Task: estimate the DFT (LDA) result for T′-lanthanum copper oxide.
Answer: density of states within about 0.4 eV of the Fermi level 0.331 states/eV per atom

Q: What does r²SCAN+rVV10 give for the neutral Co_Zn defect (site 1 of 4) in Co2AgZn9 in P4/mmm (48-atom simulation cell)?
A: The density of states within about 0.4 eV of the Fermi level is 0.349 states/eV per atom, the spin polarisation near the Fermi level is -34.01 %, the net spin moment of the cell is 13.95 μB and the largest spin moment on one atom is 1.803 μB.

Q: What does DFT (LDA) give for SrReSi in P4/nmm?
A: The density of states within about 0.4 eV of the Fermi level is 0.854 states/eV per atom.

Task: estimate the DFT-PBEsol result for the neutral N_i defect in ScMnFeB2 in I-4m2 (25-atom simulation cell).
Answer: density of states within about 0.4 eV of the Fermi level 0.695 states/eV per atom, spin polarisation near the Fermi level 10.75 %, net spin moment of the cell 9.406 μB and largest spin moment on one atom 1.173 μB

Task: estimate the v2-sregTM result for Ti3Ru2Sn3 in P-62m.
Answer: density of states within about 0.4 eV of the Fermi level 0.573 states/eV per atom

Q: What does DFT-HSE06 give for the neutral v_Si defect (next to 6 Si, 2 Ti, 2 V and 2 Zr) in ZrTiV2Si8 in P1 (36-atom simulation cell)?
A: The density of states within about 0.4 eV of the Fermi level is 0.294 states/eV per atom.

Task: estimate the DFT-HSE06 result for Sn3Ge2Si7 in Cm.
Answer: density of states within about 0.4 eV of the Fermi level 0.039 states/eV per atom

Task: estimate the DFT-r2SCAN result for the Sb_Si defect (site 5 of 5) in Sn3Si5C6Ge2 in P1 (1/10 substitution) (remark: doubtful: the cells may differ in a second way, such as a distortion that only some of them made, so their differences needn't come from the stated change).
Answer: density of states within about 0.4 eV of the Fermi level 0.135 states/eV per atom

Task: estimate the DFT-r2SCAN result for the neutral V_Zr defect (3-fold site) in Zr4C3P in R-3m (32-atom simulation cell).
Answer: density of states within about 0.4 eV of the Fermi level 0.245 states/eV per atom

Task: estimate the AM05 result for Y2HfRh2 in P4/mbm.
Answer: density of states within about 0.4 eV of the Fermi level 0.792 states/eV per atom

Task: estimate the vdW-DF2 result for the neutral V_Cu defect (next to 4 Al, 3 Cu and 4 Ir) in Ir2Cu3Al3 in P3m1 (32-atom simulation cell).
Answer: density of states within about 0.4 eV of the Fermi level 0.374 states/eV per atom

Q: What does DFT-HSE06 give for a neutral vanadium-on-Mo antisite defect in a sheet of MoVS4 (36-atom simulation cell)?
A: The density of states within about 0.4 eV of the Fermi level is 0.326 states/eV per atom.